First-principles data

| formula | case | theory | remark | result |
|---|---|---|---|---|
| a Si dangling bond (backed by three O) near the interface of SiO2 on Si(001) | 3.1 Å into the amorphous SiO2 from interface 1, total charge 0, reaction: Si• + HCl → Si-Cl + H | HISS + transition-state theory with a kT/h prefactor | one path at one site in one model; not checked against measurements | base-10 logarithm of the zero-point-corrected forward rate in s⁻¹ at 125 °C 6.7; base-10 logarithm of the zero-point-corrected forward rate in s⁻¹ at 400 °C 9.5; log10 of the reverse-reaction rate per second with zero-point vibrational energy correction, 125 °C -0.8; log10 of the reverse-reaction rate per second with zero-point vibrational energy correction, 400 °C 5.0 |
| a Ge dangling bond (backed by three Ge) near the interface of GeO2 on Ge(001) | 0.9 Å into the Ge from interface 1, total charge 0, reaction: Ge-H → bare Ge + H on a nearby anion | HSE06 + transition-state theory with a kT/h prefactor | one path at one site in one model; not checked against measurements | base-10 logarithm of the zero-point-corrected forward rate in s⁻¹ at 125 °C 5.7; base-10 logarithm of the zero-point-corrected forward rate in s⁻¹ at 400 °C 8.9 |
| Si dangling bond back-bonded to two Si and one O near the Al₂O₃/Si(001) interface | 0.6 Å into the Si from interface 2, the lower (001) face of Si against Al2O3, total charge 0, reaction: Si-H + H2O → Si-OH + H2 | r2SCAN+rVV10 + transition-state theory with a kT/h prefactor | one path at one site in one model; not checked against measurements | base-10 logarithm of the zero-point-corrected forward rate in s⁻¹ at 125 °C -2.1; base-10 logarithm of the zero-point-corrected forward rate in s⁻¹ at 400 °C 4.3; log10 of the reverse-reaction rate per second with zero-point vibrational energy correction, 125 °C -5.6; log10 of the reverse-reaction rate per second with zero-point vibrational energy correction, 400 °C 2.2 |
| Ga dangling bond with two As and one O back-bond near the Al₂O₃/cation-terminated In₀.₅Ga₀.₅As(001) interface | 0.5 Å into the In0.5Ga0.5As from interface 2, the lower cation-terminated (001) face of In0.5Ga0.5As against Al2O3, total charge 0, reaction: Ga• + H2S → Ga-SH + H | r2SCAN + transition-state theory with a kT/h prefactor | one path at one site in one model; the released atom ends up bonded, not free; not checked against measurements | base-10 logarithm of the zero-point-corrected forward rate in s⁻¹ at 125 °C 3.4; base-10 logarithm of the zero-point-corrected forward rate in s⁻¹ at 400 °C 7.5 |
| regular Hf–O bond, near-interface, HfSiO₄ on Si(001) | 1.4 Å into the amorphous HfSiO4 from interface 1, the upper (001) face of Si against HfSiO4, total charge 0, reaction: Hf-O + H2O → Hf-OH + H-O | HISS + transition-state theory with a kT/h prefactor | one path at one site in one model; the bonds that change differ from those named; not checked against measurements | base-10 logarithm of the zero-point-corrected forward rate in s⁻¹ at 125 °C -7.6; base-10 logarithm of the zero-point-corrected forward rate in s⁻¹ at 400 °C 1.0; log10 of the reverse-reaction rate per second with zero-point vibrational energy correction, 125 °C 8.3; log10 of the reverse-reaction rate per second with zero-point vibrational energy correction, 400 °C 10.4 |
| a regular Al-O bond near the interface of Al2O3 on In-terminated InAs(001) | 2.4 Å into the amorphous Al2O3 from interface 1, the upper cation-terminated (001) face of InAs against Al2O3, total charge 0, reaction: among the atoms of Al-O + H2, a step that breaks O-Al, O-Al, Al-O, Al-O, Al-O, Al-O and H-H and forms In-H, Al-O, Al-O, O-Al and O-H | r2SCAN + transition-state theory with a kT/h prefactor | one path at one site in one model; a more direct path may be much lower; HSE06 and r2SCAN have different tops; not checked against measurements | base-10 logarithm of the zero-point-corrected forward rate in s⁻¹ at 125 °C -0.2; base-10 logarithm of the zero-point-corrected forward rate in s⁻¹ at 400 °C 5.4; log10 of the reverse-reaction rate per second with zero-point vibrational energy correction, 125 °C 3.0; log10 of the reverse-reaction rate per second with zero-point vibrational energy correction, 400 °C 7.3 |
| an O vacancy near the interface of SiO2 on the polar faces of 4H-SiC | 3.5 Å into the amorphous SiO2 from interface 1, the Si face, (0001), of 4H-SiC against SiO2, total charge 0, reaction: Si-Si + NH3 → Si-NH2 + H-Si | HSE06 + transition-state theory with a kT/h prefactor | one path at one site in one model; the bonds that change differ from those named; more than one step, with one saddle converged; not checked against measurements | base-10 logarithm of the zero-point-corrected forward rate in s⁻¹ at 125 °C -34.8; base-10 logarithm of the zero-point-corrected forward rate in s⁻¹ at 400 °C -15.1; log10 of the reverse-reaction rate per second with zero-point vibrational energy correction, 125 °C -40.8; log10 of the reverse-reaction rate per second with zero-point vibrational energy correction, 400 °C -18.6 |
| near-interface Si dangling bond with one Ge and two Si back-bonds at SiO₂-covered Si₀.₅Ge₀.₅(001) strained to Si | 0.8 Å into the Si0.5Ge0.5 from interface 2, total charge 0, reaction: Si• + HCl → Si-Cl + H | LC-ωPBE + transition-state theory with a kT/h prefactor | one path at one site in one model; a route with other bond changes is lower; the released atom ends up bonded, not free; not checked against measurements | base-10 logarithm of the zero-point-corrected forward rate in s⁻¹ at 125 °C 4.3; base-10 logarithm of the zero-point-corrected forward rate in s⁻¹ at 400 °C 8.0; log10 of the reverse-reaction rate per second with zero-point vibrational energy correction, 125 °C -7.9; log10 of the reverse-reaction rate per second with zero-point vibrational energy correction, 400 °C 0.8 |
| a regular Si-O bond near the interface of Si4O5N2 on Si(001) | 1.4 Å into the amorphous Si4O5N2 from interface 1, total charge 0, reaction: among the atoms of Si-O + HF, a step that breaks F-H and forms Si-F and O-H | RPBE + transition-state theory with a kT/h prefactor | one path at one site in one model; a more direct path may be much lower; not checked against measurements | base-10 logarithm of the zero-point-corrected forward rate in s⁻¹ at 125 °C -10.9; base-10 logarithm of the zero-point-corrected forward rate in s⁻¹ at 400 °C -1.0; log10 of the reverse-reaction rate per second with zero-point vibrational energy correction, 125 °C 2.2; log10 of the reverse-reaction rate per second with zero-point vibrational energy correction, 400 °C 6.8 |
| Si dangling bond (Ge, O, Si back bonds) near the interface in HfO₂/SiO₂/Si₀.₅Ge₀.₅(001) strained to match Si | 0.7 Å into the Si0.5Ge0.5 from interface 1, the upper (001) face of Si0.5Ge0.5 against SiO2, total charge 0, reaction: Si-H → bare Si + H in a nearby bond | HSE06 + transition-state theory with a kT/h prefactor | one path at one site in one model; this method missed its lab check | base-10 logarithm of the zero-point-corrected forward rate in s⁻¹ at 125 °C -26.1; base-10 logarithm of the zero-point-corrected forward rate in s⁻¹ at 400 °C -9.9; log10 of the reverse-reaction rate per second with zero-point vibrational energy correction, 125 °C 2.9; log10 of the reverse-reaction rate per second with zero-point vibrational energy correction, 400 °C 7.2 |
| As dangling-bond defect (two As–Ga back bonds, one As–Al) in the interfacial region of Al₂O₃ on As-terminated GaAs(001) | 1.0 Å into the GaAs from interface 2, the lower As-terminated (001) face of GaAs against Al2O3, total charge 0, reaction: As-H + H2O → As-OH + H2 | RPBE + transition-state theory with a kT/h prefactor | one path at one site in one model; more than one step, with one saddle converged; not checked against measurements | base-10 logarithm of the zero-point-corrected forward rate in s⁻¹ at 125 °C -16.0; base-10 logarithm of the zero-point-corrected forward rate in s⁻¹ at 400 °C -4.0; log10 of the reverse-reaction rate per second with zero-point vibrational energy correction, 125 °C -20.4; log10 of the reverse-reaction rate per second with zero-point vibrational energy correction, 400 °C -6.5 |
| oxygen vacancy (V_O) close to the interface of ZnO(112̄0) with amorphous Al₂O₃ | 3.8 Å into the ZnO from interface 1, total charge +2, reaction: H in the O vacancy + H on a nearby anion → the vacancy + H2 | r2SCAN + transition-state theory with a kT/h prefactor | one path at one site in one model; not checked against measurements | base-10 logarithm of the zero-point-corrected forward rate in s⁻¹ at 125 °C -11.9; base-10 logarithm of the zero-point-corrected forward rate in s⁻¹ at 400 °C -1.5; log10 of the reverse-reaction rate per second with zero-point vibrational energy correction, 125 °C 6.4; log10 of the reverse-reaction rate per second with zero-point vibrational energy correction, 400 °C 9.3 |